First-principles data

Crystal	Case	Theory	Remark	Average high-frequency dielectric constant ε<sub>∞</sub>
Hf<sub>0.25</sub>Zr<sub>0.75</sub>O<sub>2</sub>:Ti (6.25 cat%) in the monoclinic P21/c phase	no applied stress, one SQS realization with cell contents Zr<sub>23</sub>Hf<sub>7</sub>Ti<sub>2</sub>O<sub>64</sub>	r2SCAN+rVV10	not checked against measurements	4.93
charge-compensated Lu-doped tetragonal HfO<sub>2</sub> (P42/nmc) with Lu on 6.25% of cation sites and vacancies on 1.56% of O sites	coherent with the (111) plane of the polar phase at +2% biaxial strain, in its own most stable orientation, one SQS supercell (Hf<sub>30</sub>Lu<sub>2</sub>O<sub>63</sub>)	LDA	not checked against measurements; the tetragonal cell is distorted, and is tetragonal only on average	5.08